Relaxed structures from a DFT study of these cases:
- bulk polar (Pca21) Hf0.5Zr0.5O2; ordered alloy, stress-free
- bulk fcc Pt; stress-free
- a shorted capacitor of polar (Pca21) Hf0.5Zr0.5O2 (111) between Pt(111) electrodes; 6 cation planes thick, ordered alloy, fcc Pt strained to fit the film, abrupt single-domain model

They can include metastable forms, forms that only their symmetry keeps from distorting, and reference structures, such as a clean host or a free molecule. Many lattices were held, and may come from another functional. Learned potentials proposed many of the starting structures, and made any amorphous part.

A periodic stack of film and electrode (12 Hf, 52 O, 35 Pt and 12 Zr atoms), relaxed in r2SCAN+rVV10 with its third lattice vector free:
111
Lattice="-3.4862 6.227 0 -7.2698 0 0 0.4461 -1.9949 30.7947" pbc="T T T"
Hf -8.809 3.33 0.15
O -3.274 2.094 0.487
O -8.912 5.401 0.892
O -6.859 3.132 0.95
O -0.493 0.497 1.65
O -4.453 3.814 1.925
O -3.211 0.079 2.067
O -9 3.292 2.272
O -5.341 1.258 2.717
Hf -3.399 2.109 2.756
Zr -7.145 2.188 2.877
Zr -8.54 5.354 2.986
Hf -5.03 5.438 3.064
O -6.786 4.198 3.482
O -1.614 1.278 3.776
O -3.098 5.203 3.846
O -3.966 2.616 4.616
O -4.449 -0.287 4.922
O -6.692 2.201 5.035
O -5.214 5.413 5.188
O -8.829 3.389 5.627
Hf -6.88 4.23 5.719
Zr -3.374 4.303 5.825
Zr -1.273 1.257 5.914
Hf -5.029 1.335 6.017
O -6.803 0.087 6.417
O -5.099 3.414 6.733
O -3.084 1.107 6.804
O -7.46 4.739 7.575
O -7.934 1.839 7.856
O -2.908 4.32 7.974
O -5.215 1.305 8.135
O -5.045 5.508 8.576
Hf -6.884 0.121 8.655
Zr -3.374 0.194 8.788
Zr -4.751 3.377 8.862
Hf -8.52 3.46 8.964
O -3.019 2.209 9.365
O -6.572 3.227 9.744
O -8.595 5.534 9.692
O -7.465 0.623 10.521
O -4.158 3.961 10.798
O -2.897 0.207 10.929
O -8.696 3.42 11.082
O -5.046 1.399 11.501
Hf -3.102 2.245 11.614
Zr -6.861 2.309 11.684
Zr -4.767 -0.72 11.838
Hf -1.233 -0.656 11.926
O -6.491 4.324 12.337
O -1.314 1.437 12.649
O -10.061 5.312 12.704
O -3.69 2.767 13.445
O -4.103 -0.087 13.735
O -6.417 2.294 13.815
O -1.436 -0.653 14.064
Hf -6.552 4.331 14.513
O -8.505 3.601 14.574
Zr -8.165 1.39 14.734
Zr -3.146 4.386 14.749
Hf -4.816 1.448 14.877
O -6.514 0.175 15.199
O -4.899 3.474 15.525
O -2.769 1.547 15.582
O -6.968 5.155 16.381
O -7.36 2.222 16.595
O -4.808 1.031 17.041
O -2.963 4.483 17.056
Pt -2.821 0.619 17.381
Pt -7.236 3.822 17.87
Pt -4.631 4.901 18.301
Pt -5.649 -0.498 18.368
Pt -7.673 1.224 18.364
Pt -2.505 2.964 18.466
Pt -5.065 2.327 18.603
Pt -3.286 -0.55 19.687
Pt -7.506 2.916 20.558
Pt -0.831 0.153 20.726
Pt -9.589 4.587 20.724
Pt -5.421 0.924 20.815
Pt -2.845 1.886 20.792
Pt -4.986 3.717 20.772
Pt -7.808 4.299 22.886
Pt -8.41 1.625 23.016
Pt -5.815 2.489 23.042
Pt -1.76 -1.047 23.071
Pt -6.408 -0.197 23.084
Pt -3.751 0.697 23.063
Pt -3.2 3.383 23.061
Pt -4.767 -0.533 25.32
Pt -8.852 3.038 25.338
Pt -0.149 -1.408 25.384
Pt -6.817 1.252 25.387
Pt -4.212 2.15 25.406
Pt -6.249 3.934 25.357
Pt -2.172 0.404 25.509
Pt -5.819 -1.785 27.663
Pt -7.28 2.636 27.672
Pt -3.232 -0.941 27.799
Pt -0.596 -0.061 27.794
Pt -5.222 0.865 27.765
Pt -4.667 3.523 27.755
Pt -2.649 1.727 27.864
O -7.314 2.616 29.666
O -7.748 -0.279 29.841
O -2.738 2.26 29.948
O -5.037 -0.727 30.27
O -4.915 3.406 30.461
Hf -6.736 -1.938 30.59
Zr -3.301 -1.914 30.763
Zr -4.6 1.275 30.783

A periodic stack of film and electrode (12 Hf, 52 O, 35 Pt and 12 Zr atoms), relaxed in r2SCAN+rVV10 with its third lattice vector free:
111
Lattice="-3.4862 6.227 0 -7.2698 0 0 0.0279 0.9849 30.9443" pbc="T T T"
Hf -8.901 3.352 0.14
O -3.298 2.057 0.467
O -6.912 3.102 0.907
O -8.899 5.427 0.877
O -0.497 0.475 1.646
O -4.537 3.779 1.952
O -3.236 0.082 2.083
O -9.055 3.314 2.259
Hf -3.437 2.1 2.705
O -5.373 1.239 2.771
Zr -7.158 2.199 2.794
Zr -8.55 5.357 2.952
Hf -5.055 5.437 3.01
O -6.838 4.195 3.49
O -1.607 1.303 3.761
O -3.116 5.189 3.851
O -3.958 2.584 4.625
O -7.989 5.906 4.958
O -6.711 2.208 5.052
O -5.246 5.417 5.159
O -8.847 3.375 5.685
Hf -6.896 4.223 5.683
Zr -3.382 4.305 5.766
Zr -1.291 1.251 5.853
Hf -5.044 1.336 5.975
O -10.335 6.316 6.43
O -5.097 3.432 6.727
O -3.095 1.08 6.814
O -7.45 4.705 7.597
O -7.978 1.814 7.891
O -2.922 4.325 7.991
O -5.24 1.307 8.116
O -5.063 5.499 8.614
Hf -10.394 6.35 8.625
Zr -6.87 6.419 8.731
Zr -4.775 3.381 8.816
Hf -8.528 3.454 8.923
O -3.061 2.207 9.384
O -8.601 5.552 9.696
O -6.578 3.201 9.778
O -0.208 0.611 10.546
O -4.16 3.973 10.796
O -6.405 6.419 10.941
O -8.714 3.427 11.08
O -5.066 1.381 11.585
Hf -3.125 2.242 11.552
Zr -6.893 2.292 11.673
Zr -8.251 5.48 11.777
Hf -4.724 5.556 11.913
O -6.493 4.313 12.359
O -1.382 1.442 12.667
O -10.044 5.397 12.761
O -3.806 2.895 13.357
O -7.531 6.116 13.738
O -6.478 2.295 13.854
O -4.899 5.579 14.104
O -8.508 3.616 14.429
Hf -6.611 4.366 14.511
Zr -0.947 1.371 14.731
Hf -4.761 1.471 14.697
Zr -3.109 4.361 14.703
O -9.88 6.457 15.285
O -2.849 1.782 15.427
O -4.942 3.472 15.506
Pt -7.185 5.061 17.211
Pt -5.746 0.578 17.365
Pt -7.775 2.423 17.4
Pt -3.108 1.506 17.462
Pt -5.194 3.31 17.543
Pt -2.53 4.208 17.517
Pt -4.588 5.976 17.491
Pt -7.696 6.692 19.7
Pt -1.567 1.365 19.825
Pt -6.215 2.248 19.808
Pt -8.244 4.036 19.816
Pt -3.604 3.143 19.881
Pt -5.659 4.928 19.858
Pt -3.039 5.805 19.901
Pt -2.024 2.985 22.148
Pt -6.091 6.533 22.141
Pt -7.267 1.158 22.187
Pt -4.669 2.085 22.184
Pt -6.653 3.872 22.157
Pt -8.677 5.645 22.173
Pt -4.075 4.742 22.303
Pt -3.069 1.88 24.399
Pt -7.679 2.813 24.371
Pt -5.666 0.979 24.51
Pt -2.467 4.545 24.559
Pt -7.097 5.461 24.621
Pt -5.106 3.667 24.743
Pt -4.496 6.361 24.714
Pt -1.936 2.801 26.542
Pt -4.133 1.058 26.808
Pt -6.415 2.33 26.756
Pt -9.965 5.779 26.849
Pt -5.476 5.339 26.934
O -2.027 4.213 27.932
O -6.949 0.966 28.296
Pt -7.29 4.161 28.358
Pt -1.692 1.188 28.479
O -3.609 1.598 28.678
O -5.352 4.36 28.7
O -8.215 2.735 29.809
O -7.823 5.532 29.77
O -3.238 5.292 30.288
O -5.505 2.284 30.405
O -5.364 6.51 30.575
Hf -7.101 1.046 30.728
Zr -3.814 1.068 30.759
Zr -5.007 4.273 30.825
